DFT results

Task: estimate the r²SCAN+SOC result for Pb4Ge3Sn (R3m).
Answer: V/N 33 Å³ per atom